Computed values

Co8Ga (I4/mmm) was studied in DFT (r2SCAN), where its calculated band-gap energy equals 0.00 eV.

Sc4CS3 (Cmmm) was studied in hybrid DFT (HSE06), where its calculated band-gap energy equals 0.00 eV.

The (10-10) surface of Cr2Mn (P-3m1) (10.2 Å film) was studied in hybrid DFT (HSE06), where its calculated band-gap energy equals 0.00 eV.

the Ba2CN2Br2(010) surface (C2/m) (4.6 Å thin film) was studied in hybrid DFT (HSE06), where its calculated band-gap energy equals 4.08 eV.

ordered AgSbSe0.5S2.5 (Cm) was studied in hybrid DFT (HSE06), where its calculated band-gap energy equals 0.00 eV.

Within hybrid DFT (HSE06), Sc2PdCuAl4 (Amm2) is found to have a calculated band-gap energy of 0.00 eV.

Mg4Ga2BiSbN8 (Pm) was studied in optPBE-vdW, where its calculated band-gap energy equals 0.22 eV.

Within vdW-DF, the Ir5Rh4(001) surface (I4/mmm) (7.6 Å thin film) is found to have a calculated band-gap energy of 0.00 eV.